Computed values

Formula, Space group, Theory, Remark, Excess enthalpy over a mechanical mixture of P3m1 ScSnGeSbSe5 and P3m1 ScSnGeSbS5 [meV per atom]
ScSnGeSbSe3S2, #156, LDA, doubtful: it includes the strain energy of another functional's geometry, 33.69